PbMoSe4 [I41/a] was studied in r2SCAN, where its computed band gap equals 0.43 eV.

Within M11, half-Heusler lithium zinc arsenide [F-43m, cubic] (ε_[110] = -2%, uniaxial) is found to have a computed band gap of 5.51 eV. Experimentally, unstrained LiZnAs (F-43m) has a band gap of 1.5 eV (direct).

Br1 Cl1 Cs2 I4 Pb1 [I4mm, tetragonal] was studied in HSE06 (remark: doubtful), where its computed band gap equals 0.45 eV.

Within PBEsol+D3, AlTe [R-3m] is found to have a computed band gap of 0.64 eV.

Within HSEsol, the Ca-La-Ni-Cu compound CaLaNiCu [Amm2, orthorhombic] (ε_[001] = -3%, uniaxial) is found to have a computed band gap of 0.00 eV.

Zr3PdPt2Zn3In3 [Imm2] was studied in HSE06, where its computed band gap equals 0.00 eV.

tetragonal AGS (ε_[110] = +1.2%, uniaxial) was studied in HSE06, where its computed band gap equals 2.23 eV. In the lab, unstrained AgGaS2 (chalcopyrite, I-42d) shows a band gap of 2.7 eV (298 K).

Al3 Ga1 N2 P2 [Pm, monoclinic] (ε_[001] = +3%, uniaxial) was studied in revM06, where its computed band gap equals 2.84 eV.

Ti2AuAgAl2 [P-6m2] was studied in HSE06, where its computed band gap equals 0.00 eV.

β-BaHfP2O8 (biaxially strained by -1.5% in the (0001) plane) was studied in HSE06, where its computed band gap equals 6.32 eV.

InVO4 [Cmcm] was studied in r2SCAN0, where its computed band gap equals 5.74 eV.

As2 Ga3 N1 [P3m1, trigonal] (under 6 GPa pressure) was studied in HSE06, where its computed band gap equals 0.00 eV.

Within HISS, the Ca-Cu-Au compound CaCu2Au3 [P6/mmm, hexagonal] (cell parameters taken from CaCu2Zn3) is found to have a computed band gap of 0.00 eV.

magnetite (Fe3O4) [Fd-3m] (+3% uniaxial strain along [001]) was studied in HSE06, where its computed band gap equals 0.00 eV.

Within HSE06, Ga4InSb5 [Imm2] is found to have a computed band gap of 0.55 eV.

Within HSE06, Ca4Bi2O (calcium bismuth oxide) [I4/mmm, tetragonal] is found to have a computed band gap of 1.48 eV.

Cd3BiClI2 [Pm] was studied in B1WC, where its computed band gap equals 0.84 eV.

TiSiO4 [Cmmm] was studied in evGW0@r2SCAN, where its computed band gap equals 3.30 eV.

Within HSE03+SOC, CaP [P-62m] is found to have a computed band gap of 0.81 eV.

Within HSE12s, As1 S3 Y4 [I4/mmm, tetragonal] (cell parameters taken from Y4SbS3) is found to have a computed band gap of 0.00 eV.

Within HSE06, Hf2ZnNi3Al2 [P-4m2] is found to have a computed band gap of 0.00 eV.

the Pt-Li compound PtLi3 [Pmmm, orthorhombic] was studied in HSE06, where its computed band gap equals 0.00 eV.

Within HSE06, CoNiCuAl3 [Amm2] is found to have a computed band gap of 0.00 eV.

Within HISS, Ta3NbHf2C6 (tantalum niobium hafnium carbide) [P3m1, trigonal] (cell parameters taken from Ta3NbTi2C6) is found to have a computed band gap of 0.00 eV.